{"formula": "hexagonal La2O3", "case": "N-on-O substitution (NO), net spin 0 μB at charge +5 and 1 μB at charge +4", "xc": "HISS", "remark": "an unsure charge correction; the host also self-traps holes; such values missed their lab check", "E_opt (vertical), hole photoionization to the valence band from charge +5 [eV]": 3.02}
{"formula": "F-43m GaSb host with boron incorporated at 3.12% of the gallium lattice positions (5.5×10²⁰ cm⁻³)", "case": "periodic array of neutral dopants, at the undoped r2SCAN+rVV10 lattice, no spin-orbit coupling", "xc": "TASK on r2SCAN geometries", "remark": "not checked against measurements", "doping-induced valence band edge shift (aligned at the host cores) [eV]": -0.002, "Bloch spectral weight of the VB edge [%]": 98, "B-projected weight of the valence-band edge [%]": 0.4, "host-core-aligned shift of the conduction band minimum (CBM) with doping [eV]": -0.091, "spectral weight retained by the conduction band edge [%]": 97, "proportion of the CBM wavefunction residing on B [%]": 4.0}
{"formula": "Ga_Al near the Al2O3/Al0.25Ga0.75N(0001) interface", "case": "1.2 Å into the amorphous Al2O3 from interface 2, the N face, (000-1), of Al0.25Ga0.75N against Al2O3, at a site bonded to 1 N + 4 O", "xc": "DFT-HSE06", "remark": "one site in one model", "net magnetic moment (spin only) in charge state +1 [μ_B]": 1, "shortest interatomic distance from the Ga atom to a bonded neighbour, O, charge state +1 [Å]": 1.839, "IAO charge of the Ga atom, charge state +1 [e]": 1.16, "maximum Hirshfeld spin moment on a single atom (N), charge state +1 [μ_B]": 0.72}
{"formula": "a shorted capacitor of polar (Pca21) HfO2 (111) between Ru(0001) electrodes", "case": "6 cation planes thick, hcp Ru strained to fit the film, abrupt single-domain model, polarization counted from cubic fluorite, with 1/2 O added and 1/2 H added for each outermost cation at its top interface, polarized away from the top interface", "xc": "RPBE on r2SCAN+rVV10 geometries", "remark": "the same calculation in HSE06 missed its lab check", "electron SBH at the interface on the tail side of the polarization vector [eV]": 2.36, "n-type Schottky barrier with polarisation pointing towards the interface [eV]": 2.17, "hole SBH at the interface on the tail side of the polarization vector [eV]": 2.16, "hole SBH at the interface on the head side of the polarization vector [eV]": 2.36}
{"formula": "Si", "sg": "Fd-3m", "case": "substitutional As on the Si site at the 90° Shockley partial dislocation, Burgers vector 1/6⟨112⟩, line along ⟨110⟩, glide plane (111), core structure: glide set, with the single-period reconstruction, one defect per 15.4 Å of line", "xc": "HSE06 on r2SCAN geometries", "remark": "the same calculation in r2SCAN missed its lab check", "binding energy to the dislocation in charge state +1 (positive = attractive) [eV]": 0.15}
{"formula": "non-crystalline In-Ga oxide of metal composition In:Ga = 1:2", "case": "O atom (bonded to 1 In and 2 Ga; 3.17 Å from the defect) at an O vacancy (charge +2; the missing O was bonded to 1 In and 2 Ga; nearest metals Ga at 2.1 Å, In at 2.1 Å, Ga at 2.2 Å, Ga at 2.6 Å and Ga at 3.4 Å)", "xc": "LAK on r2SCAN geometries", "remark": "such values missed their lab check; a learned potential made the glass", "C_Q(¹⁷O) [MHz]": 4.01}
{"formula": "hydroxylated β-Ga2O3(010) with 5.8 terminal and 5.8 bridging OH/nm²", "case": "reaction O-H* + GaMe2(OiPr) → O-GaMe(OiPr)* + CH4 (first ligand exchange), 1.37 nm² cell", "xc": "RPBE//r2SCAN+rVV10", "remark": "r2SCAN+rVV10 missed its lab check on barriers; a higher saddle may lie on the way; other bonds change too", "barrier height referenced to the adsorbed state [eV]": 1.76, "transition-state energy relative to the separated reactants [eV]": 1.81, "reverse activation barrier measured from the adsorbed final state [eV]": 2.64, "energetic span δE, max(E_j − E_i) with state j after state i, desorption included [eV]": 1.81}
{"formula": "LaAlO3 in the amorphous state", "case": "reaction La-O + CH3OH → La-OCH3 + H-O of one molecule with one La-O bond, at one 2.33 Å bond picked as typical, with the attacked La bonded to 7 O, and the leaving O to 1 Al and 2 La at angles of 98° and 131° to the bond", "xc": "rev-vdW-DF2 on r2SCAN+rVV10 geometries", "remark": "the same calculation in r2SCAN+rVV10 missed its lab check on reaction energies; a learned potential made the glass; other bonds change too; the search is unsure in glasses with a metal; the attacked bond doesn't fully break; includes a lasting rearrangement of the glass", "overall reaction energy from the free gas molecule and guest-free glass to the product (negative if downhill) [eV]": 1.19}
{"formula": "IrAl", "sg": "Pm-3m", "case": "Mg on Al's site", "xc": "DFT-r2SCAN", "remark": "not checked against measurements; the ideal crystal is unstable in this method", "dissolution energy of Mg with elemental bulk Mg and Al as reference states [eV]": 0.26}
{"formula": "surface step SiH3Cl* → SiH3* + Cl* on the Ni termination of δ-Ni2Si(100) (cell axes b < a < c) covered beforehand with 5.7 CO per nm²", "case": "1.05 nm² cell", "xc": "rev-vdW-DF2", "remark": "this method missed its lab check on clean surfaces' barriers; the layer rearranges into a higher form than its reference, and a lower one may exist; it may split as it lands; the barrier may be too high, as the path starts above the reactants' lowest state; no saddle was found on the path", "proposed-path barrier height above the adsorbed initial state [eV]": 0.88}
{"formula": "Ru2Al3", "sg": "I4/mmm", "case": "Cu-on-Al substitution (CuAl), the lowest of the inequivalent sites, rich limits set by the pure elements or spontaneous vacancies, ignoring other compounds", "xc": "optB86b-vdW on r2SCAN geometries", "remark": "not checked against measurements", "Cu impurity formation energy in the Ru-rich limit, referenced to bulk Cu [eV]": 0.52, "Cu impurity formation energy in the Al-rich limit, referenced to bulk Cu [eV]": 1.64}
{"formula": "unsupported (101) thin film of I41/amd anatase TiO2 with a thickness of 4 metal-atom layers", "case": "2×1 cell, with 1 × (3 O replaced by 2 N) on each face per 39 Å² cell", "xc": "r2SCAN+rVV10", "remark": "not checked against measurements", "cation interlayer relaxation Δd_1,2 vs. bulk (counted from the surface inward, top and bottom averaged) [%]": -1.4, "cation interlayer relaxation Δd_2,3 vs. bulk (counted from the surface inward, top and bottom averaged) [%]": 0.6}
{"formula": "OH/H-terminated Si0.5Ge0.5(100) (OH on Si and H on Ge of each dimer, alternating sides along the row)", "case": "surface O atom (bonded to Si, and to Si of the adsorbate; level with the adsorbate-free surface's top heavy atom) beside the adsorbed product of the step O-H* + Si2Cl6 → O-Si(SiCl3)Cl2* + HCl (SiCl3 = trichlorosilyl), coverage 0.82 per nm²", "xc": "r2SCAN ΔSCF on r2SCAN+rVV10 geometries", "remark": "its lab check passed, but had no case like this; one random arrangement of the alloy; the product may have lower forms", "O 1s binding energy (referenced to the vacuum level of the adsorbate-free surface, calibrated to one measured line) [eV]": 536.46}
{"formula": "Pt2Si", "sg": "I4/mmm", "case": "freestanding 0.45-nm-diameter nanowire oriented along the [100] direction, 4 atoms per repeat, as Pt2Si2, 300 K, current along the wire", "xc": "PBEsol + non-self-consistent spin-orbit coupling on rescaled r2SCAN geometries", "remark": "not checked against measurements; gapped, so only thermal carriers conduct and the value is very unsure", "G_ball [G₀]": 0.583, "ballistic electrical conductance divided by cross-section area [×10¹⁵ S/m²]": 0.290, "ballistic conductance per area normalized to the bulk value": 0.604, "conductivity ratio σ/σ_bulk assuming equal, constant relaxation times": 0.212}
{"formula": "outward migration of atomic fluorine at the aluminum-terminated (100) surface of NiAl", "case": "1.5 F atoms/nm², from its most stable site 2.15 to 4.3 Å deep to that up to 2.15 Å deep", "xc": "RPBE on rescaled rev-vdW-DF2 geometries", "remark": "not checked against measurements", "overall energy barrier without zero-point correction [eV]": 0.11}
{"formula": "amorphous In-Ga-Zn oxide (In:Ga:Zn = 3:1:2)", "case": "O atom (bonded to 1 In and 2 Ga; 3.21 Å from the defect) at interstitial H (charge -1; as a hydroxyl; nearest metals Ga at 2.6 Å, In at 2.7 Å, In at 2.7 Å, Zn at 2.8 Å and Zn at 2.8 Å)", "xc": "LAK on r2SCAN geometries", "remark": "such values missed their lab check; a learned potential made the glass; metals trap two of the electrons, and in HSE06 such forms are almost never as stable as charge +1; includes a lasting rearrangement of the glass", "C_Q(¹⁷O) [MHz]": 5.15}
{"formula": "bare α-Al2O3(1-102)", "case": "ordered monolayer of the alcohol C4H10O (R-OH → RO* + H*, R = butyl, H* on a surface anion), 2.74 molecules per nm², 2 per cell", "xc": "rev-vdW-DF2", "remark": "this kind of calculation missed its lab check; such tilts were far too large; protons moved, so the layer isn't quite the equation's product", "average tail tilt angle from the surface normal [deg]": 94}
{"formula": "GeSe in the amorphous state", "case": "reaction Ge-Se + HCl → Ge-Cl + H-Se of one molecule with one Ge-Se bond, at one 2.43 Å bond picked as typical, with the attacked Ge bonded to 2 Se and 1 Ge, and the leaving Se to 2 Ge at an angle of 104° to the bond", "xc": "PBE0-D3(BJ) on r2SCAN+rVV10 geometries", "remark": "a learned potential made the glass", "calculated supercell bandgap at the Γ point prior to insertion of the molecule [eV]": 1.99, "calculated Γ-point band gap of the supercell in the pre-reaction complex [eV]": 1.93}
{"formula": "a 4-atom Sb cluster on W(110), with half a layer of O in threefold hollows (2×1)", "case": "unreacted with the surface", "xc": "r2SCAN+rVV10", "remark": "this method missed its lab check; a larger cell may hold a lower, longer shape; the flat form isn't level", "energy change on going from the flat-lying to the heaped or upright form [eV]": 0.94}
{"formula": "perovskite-structured PbTiO3", "case": "(110) film at +2% biaxial strain, space group P1", "xc": "r2SCAN+rVV10", "remark": "not checked against measurements", "effective coordination number (ECoN) of Ti": 4.4, "maximum displacement of titanium atoms from their ideal sites [Å]": 0.34, "maximum displacement of oxygen atoms from their ideal sites [Å]": 0.03}
{"formula": "Cl-covered Ge(001)-2×1", "case": "reaction GeH4(g) + Cl* → GeH3* + HCl(g) (exchange with a surface group; the two bonds swap partners) at a surface Ge atom, 2.56 nm² cell", "xc": "transition-state theory on rev-vdW-DF2//r2SCAN+rVV10", "remark": "not checked against measurements", "log₁₀ of the rate of crossing the barrier from the gas, per free site, in s⁻¹, at p = 1 Torr and T = 300 °C": -7.4, "log₁₀ of the rate of crossing the barrier from the gas, per free site, in s⁻¹, at p = 1 Torr and T = 400 °C": -5.8, "log₁₀ of the rate of crossing the barrier from the gas, per free site, in s⁻¹, at p = 1 Torr and T = 500 °C": -4.6}
{"formula": "gaseous FeO2", "case": "name: iron dioxide", "xc": "PBE0-D3(BJ)//ωB97X-D3(BJ)", "remark": "a ground state's spin is unsure", "AEA [eV]": 2.62}
{"formula": "[VOF2(H2O)3]/[VF2(OH)2(H2O)2]⁻ redox pair in water", "xc": "r2SCAN-D4/SMD//B3LYP-D4 with no outer waters and a literature proton hydration energy", "remark": "the same calculation in ωB97M-V/SMD missed its lab check; the method's mean absolute error on like measurements is 0.26 V", "standard-state reduction potential referenced to SHE [V]": -0.66}
{"formula": "In2O3 in the amorphous state", "case": "O atom (neighbours In at 2.06 Å (which has 4 O), In at 2.10 Å (5 O), In at 2.21 Å (6 O); 2.65 Å from the defect) at an O vacancy (charge +2; the missing O was bonded to 3 In; nearest metals In at 2.1 Å, In at 2.2 Å, In at 2.5 Å, In at 3.4 Å and In at 3.8 Å)", "xc": "LAK ΔSCF on r2SCAN geometries", "remark": "not checked against measurements; a learned potential made the glass; without the cell's charged background, about 0.2 eV higher per unit of positive charge", "ΔBE(O 1s) relative to the O mean in the defect-free film [eV]": 0.33}